Simulation summary

tetragonal TiTa2Ge2 (space group P4/mbm), (100) face, 6.7 Å slab | r2SCAN meta-GGA | surface energy 2.57 J/m2
monoclinic KTlTe5 (space group Cm) | DFT (PBEsol) | density of states within about 0.4 eV of the Fermi level 0.206 states/eV per atom
trigonal Ba3ScSn2O9 (space group P-3m1) | DFT (PBEsol) | density of states within about 0.4 eV of the Fermi level 0.611 states/eV per atom
triclinic Mg2In4Ga (space group P1), silicon-on-indium substitution (Si_In) (site 8 of 8), 1 out of 16 | DFT-LDA | density of states within about 0.4 eV of the Fermi level 0.411 states/eV per atom
In2MnTeO8 (space group Cmmm), (100) surface, 9.9 Å film | DFT (PBEsol) | net magnetic moment 0.14 μB/atom
rhombohedral KNaSr2Br6 (space group R3), neutral bromine vacancy (V_Br) (site 1 of 2), 30-atom supercell | r2SCAN+rVV10 | calculated widest gap near the Fermi level 3.561 eV | calculated gap between filled and empty levels 0.599 eV
monoclinic Tl2ReCl2Br4 (space group C2/m), (001) face, 11.8 Å slab | HLE16 (remark: not the ground state) | electron affinity 5.87 eV
gallium arsenide | DD-RSH-CAM | calculated widest gap near the Fermi level 1.253 eV | calculated gap between filled and empty levels 1.253 eV; vs lab value: band gap 1.42 eV (sphalerite, 298 K)
cubic Ba2ScAsO6 (space group Fm-3m), phosphorus-on-arsenic substitution (P_As), 1 out of 4 | HSE06 hybrid DFT | calculated widest gap near the Fermi level 4.430 eV | calculated gap between filled and empty levels 4.430 eV
pseudowollastonite-type strontium metasilicate, scandium-on-strontium substitution (Sc_Sr) (site 1 of 2), 1 out of 6 | HSE06 hybrid DFT | calculated widest gap near the Fermi level 5.329 eV | calculated gap between filled and empty levels 1.056 eV | net spin moment of the cell 1 μB | largest spin moment on one atom 0.640 μB
AgMnSe2 (space group R3m) | optPBE-vdW (remark: not the ground state; doubtful: it includes the strain energy of another functional's geometry) | formation energy -0.25 eV/atom
rhombohedral Fe3Ir (space group R-3m), (0001) face, 5.1 Å slab | PBEsol+DMFT | largest lasting moment of a d shell in the paramagnet 2.589 μB | largest instantaneous moment of a d shell 2.808 μB
tetragonal Sr2Pt4PdGa3 (space group P-4m2), neutral platinum vacancy (V_Pt) (site 1 of 3), 30-atom supercell | r2SCAN meta-GGA | density of states within about 0.4 eV of the Fermi level 0.429 states/eV per atom
Ta2WB2, slab cut parallel to the (100) plane, approximately 12 Å thick, indexed in the ordered unit cell, with Ti on the outermost Ta sites | DFT (PBEsol) | density of states within about 0.2 eV of the Fermi level 0.527 states/eV per atom
orthorhombic gallium tantalate (space group Pna21) | r2SCAN meta-GGA | formation energy -2.68 eV/atom
trigonal NbCoTe2 (space group P3m1) | rVV10 | bulk modulus 49 GPa